Calculated properties

* atomic phosphorus on Ni-terminated delta-Ni₂Si(100) (axes b < a < c), A = 1.05 nm²: rev-vdW-DF2 (remark: not checked against measurements; at best metastable in rev-vdW-DF2) average formation energy per adsorbate with respect to PH₃ and H₂ gases, 17.2 adsorbates/nm² -0.45 eV
* hydroxylated monoclinic HfO2(-111), with 2.3 terminal OH and 2.3 bridging OH per nm², surface O atom (bonded to 2 H and Hf; donating an H bond to O; 0.2 Å above the adsorbate-free surface's top heavy atom) beside intact adsorbed (3-aminopropyl)triethoxysilane, coverage 0.76 per nm²: r2SCAN+rVV10 (remark: partly dissociated, with a bond stretched by over 18%; a bond of the surface opens) shortest O–H bond 0.97 Å, longest O–H bond length 0.99 Å, d_O-Hf 2.28 Å, H···O distance of the donated hydrogen bond 1.87 Å
* reaction Mo((CH3)3CN)2(N(CH3)2)2(g) + 9 CH3CH2OH(g) → Mo(s) + 9 CH3CHO(g) + 2 N2(g) + 12 CH4(g): optB88-vdW//rev-vdW-DF2 (remark: this method missed its lab check, putting depositions too far uphill) electronic energy change of the reaction, ΔE 0.53 eV, ΔrG at 200 °C, pi = 1 bar for every gas -10.17 eV, ΔrG at 300 °C, pi = 1 bar for every gas -12.05 eV, ΔrG at 400 °C, pi = 1 bar for every gas -13.91 eV
* bare ruthenium(0001), reaction HfCp(NMe2)3 → C11H22HfN3* + H* (by C-H scission; HfCp(NMe2)3 = (cyclopentadienyl)tris(dimethylamido)hafnium) at a full inhibitor layer of pivalic acid (bound by tBuCOOH → C5H9O2* + ½ H2; 3.8 per nm²), 1.57 nm² supercell, gas pressure 10 Pa: transition-state theory on r2SCAN+rVV10 (remark: not checked against measurements; a product has no bond to the surface, and might desorb; assumes that the H is carried off; with estimated vibrations) log10(net TOF / s⁻¹) at 150 °C, without competing reactions -22.2, log10(net TOF / s⁻¹) at 250 °C, without competing reactions -19.3, log10(net TOF / s⁻¹) at 350 °C, without competing reactions -17.3
* wurtzite Al0.83Sc0.17N with Ga on 33.3% of the cation sites, stress-free, one quasi-random Al24Ga16Sc8N48 cell: PBEsol open-circuit longitudinal sound velocity along the c axis 8.51 km s⁻¹
* B1 MgO with 1 substitutional Be on the Mg sublattice per 16-formula-unit supercell, (001) film at -1% biaxial strain, space group Cm, pseudocubic axes a ≤ b, single domain at 0 K and fixed strain: PBEsol (remark: not checked against measurements; r2SCAN+rVV10 misses the rise in permittivity seen in real (Be,Mg)O films) effective dielectric constant perpendicular to the film plane over a ±1 MV/cm field range 11.5, induced OOP polarization at 1 MV/cm (dielectrically stiffer sense) 0.93 μC cm⁻², out-of-plane energy storage density at 1 MV/cm (stiffer polarity) 0.46 J/cm³
* beta-silicon nitride, N self-interstitial (Nᵢ), charge -2, spin 1/2, about C1 symmetry, nucleus: Si with 5 N at 1.76 to 1.86 Å, 1.76 Å from the atom with the most spin: DD-PBE0 on HSE06 geometries (remark: this charge is never the stable one; the isotropic part lacks core polarization) ²⁹Si Fermi contact term 28.6 MHz, ²⁹Si anisotropic HFCC A_aniso (A∥ = A_iso + 2A_aniso) -0.70 MHz
* Hf₀.₅Zr₀.₅O₂:(Y,F) in the polar Pca2₁ phase, 6.25% cation-site Y and 3.12% anion-site F, σ = 0, Hf₁₅Zr₁₅Y₂O₆₂F₂ SQS (one configuration), homogeneous P reversal through P4_2/nmc: r2SCAN+rVV10 volume per cation site at the transition state 33.93 Å^3, computed energy gap (at the transition state) 4.8 eV
* dissociative ionization of gaseous GeN by electron impact to form Ge⁺ + N + 2 e⁻, parent molecule: germanium mononitride: PBE0-D3(BJ)//ωB97X-D3(BJ) (remark: not checked against measurements) thermodynamic threshold (T = 0 K) 11.26 eV
* quartz (silica) (space group P3₂21, No. 154), Ga at the Si position (Ga_Si), charge 0, spin 1/2, about C1 symmetry, nucleus: O with 1 Si at 1.69 Å and 1 Ga at 2.00 Å, with the most spin: r2SCAN on HSE06 geometries (remark: HSE06, which gave the structure, may spread the hole too far) oxygen-17 quadrupole coupling constant (QCC) -11.0 MHz, site spin magnetisation (Voronoi-cell integration) 0.725 electrons
* perovskite compound CaHfO₃, (111) layer, 0% equibiaxial strain, P21/c monodomain, pc axes a ≤ b ≤ c, constant-strain conditions at 0 K: LDA (remark: not checked against measurements) effective dielectric constant perpendicular to the film plane over a ±1 MV/cm field range 30.3, out-of-plane polarization change ΔP⊥ under an applied field of 1 MV/cm 2.60 μC cm⁻², dielectric energy storage density under a field of 1 MV/cm perpendicular to the film 1.30 J/cm³
* a-InGaZnO₄ cooled at a rate of 270 × 10¹² K/s, In atom (neighbours O at 2.08, 2.11, 2.14, 2.15 and 2.17 Å; nearest metal Zn at 2.84 Å; 5.93 Å from the defect) at an O vacancy holding one H (charge 0; as H on metal; the missing O was bonded to 2 In and 1 Ga; nearest metals Ga at 1.7 Å, In at 2.3 Å, In at 3.3 Å, Ga at 3.5 Å and Zn at 3.7 Å): HSE06 on r2SCAN geometries (remark: not checked against measurements; a learned potential made the glass; this method's Ga and In couplings were 30 to 70% too small in two measured radicals; the isotropic part lacks core polarization; this form is never the stable one in HSE06) a_iso(¹¹⁵In) 45.9 MHz, principal value of A(¹¹⁵In) with the smallest magnitude 45.4 MHz, A_mid(¹¹⁵In) (hyperfine principal value of intermediate magnitude) 45.7 MHz, principal value of A(¹¹⁵In) with the largest magnitude 46.7 MHz
* bixbyite scandium oxide, Na interstitial (Naᵢ): r2SCAN Bader charge on Na for defect charge state q = +1 0.82 e, Bader charge on Na for defect charge state q = 0 0.82 e
* Heusler ScNi₂Sn, at the r2SCAN equilibrium geometry: LAK + Boltzmann transport with a constant relaxation time (remark: the same calculation in r2SCAN missed its lab check on Hall coefficients for a constant mean free path) ordinary Hall coefficient for ωcτ ≪ 1 at 295 K (RH < 0 for electrons) 3.41 ×10⁻¹⁰ m³/C
* gas-phase dissociative electron attachment e⁻ + SbH2(tBu) → SbH(tBu) + H⁻: PBE0-D3(BJ)//ωB97X-D3(BJ) (remark: not checked against measurements) thermodynamic threshold (T = 0 K) 2.14 eV
* reaction Al(C2H5)2(acac)* → Al(C2H5)(acac)* + C2H5* on Al/Ni-terminated NiAl(110), acac: acetylacetonate: RPBE//rev-vdW-DF2 (remark: this method puts whole depositions too far uphill) ΔE_rxn (species adsorbed separately) -1.02 eV
* Ir(111) with adsorbed CH₂CNCH: r2SCAN+rVV10//rev-vdW-DF2 (remark: the same calculation in rev-vdW-DF2 missed its lab check) ΔE_form with CH₄, NH₃ and H₂ gases as the energy reference 3.91 eV
* the reaction cyclo[CH(O)CH2CH2CHCHCH2CH2CH]* + O* → cyclo[C(O)CH2CH2CHCHCH2CH2CH]* + OH* on Cu(111): optB88-vdW//rev-vdW-DF2 (remark: the same calculation in rev-vdW-DF2 missed its lab check) ETS − EIS, with the reactants adsorbed separately as the initial state 0.93 eV
* amorphous InZnO_x (In/Zn = 1/3), O atom (bonded to 2 In and 1 Zn; 2.68 Å from the defect) at interstitial H (charge +1; as a hydroxyl; nearest metals Zn at 2.4 Å, Zn at 2.5 Å, Zn at 2.6 Å, In at 2.7 Å and Zn at 2.8 Å): r2SCAN (remark: such values missed their lab check; a learned potential made the glass; includes a lasting rearrangement of the glass) electric quadrupole coupling constant C_Q of the O-17 nucleus -3.87 MHz, electric field gradient asymmetry parameter 0.86
* polar Pca2₁ Hf₀.₅Zr₀.₅O₂ containing Mg on 3.12% of cation sites together with compensating O-site vacancies on 1.56% of O sites, in-plane lattice fixed to the polar phase's (001) plane at 0% biaxial strain, most stable orientation of this phase, one Zr₁₆Hf₁₅MgO₆₃ special quasirandom structure: r2SCAN+rVV10 effective coordination of Mg atoms 5.5, mean Mg bond length 2.106 Å, effective coordination of Hf atoms 6.7, mean Hf bond length 2.128 Å, effective coordination of Zr atoms 6.7, mean Zr bond length 2.143 Å
* NH₂-functionalized Si(100)-(2×1) with one NH₂/H pair on each dimer, identically oriented throughout the row, reaction N-H* + GaMe3 → N-GaMe2* + CH4 (first ligand exchange), simulation cell of area 1.18 nm²: HSE06-D3(BJ)//r2SCAN+rVV10 with a ωB97M-V cluster correction (remark: not checked against measurements) energy change on reactant adsorption (adsorbed minus separated) -1.02 eV, overall reaction energy ΔE (isolated reactants → isolated products) -1.46 eV, ΔE_rxn from separated reactants to products still adsorbed on the surface -1.64 eV, desorption energy of the gas-phase product 0.18 eV
* amorphous Al₂O₃ surface bearing 7.2 OH groups per nm², MoCl5 adsorbed on a full inhibitor layer of benzenethiol (bound by PhSH + OH* → C6H5S* + H2O; 2.7 per nm²), 1.11 nm² supercell, gas pressure 10 Pa: transition-state theory on optB88-vdW//r2SCAN+rVV10 (remark: not checked against measurements; one patch of a glass that a learned potential made; the slab has a lower form; with estimated vibrations) log10 of the equilibrium fractional coverage by the intact molecule at 400 °C, ignoring reactions -2.7
* the aqueous cleavage of the Ge-Ge bond of GeH2(GeH3)-GeH3 (a cluster model of germanium) by water, 3 further explicit waters, in pure water, an alternative to the lowest path found, direct path with no adduct: LC-ωPBE-D3(BJ)/SMD//B3LYP-D4 (remark: this method missed its lab check; the vibrations don't confirm a saddle; ωB97M-V's barriers for Ge and SiGe are far above those from measured etch rates) ΔG‡(25 °C, largest rise from reactants or any earlier minimum) 185.1 kJ/mol
* CH3CH2CH2CH3 adsorbed on N/Ti-terminated TiN(100): rev-vdW-DF2 (remark: this method missed its lab check on binding energies) Gibbs adsorption energy within the harmonic approximation at 200 °C and 10 Pa 0.71 eV, Gibbs adsorption energy within the harmonic approximation at 300 °C and 10 Pa 0.93 eV, Gibbs adsorption energy within the harmonic approximation at 400 °C and 10 Pa 1.15 eV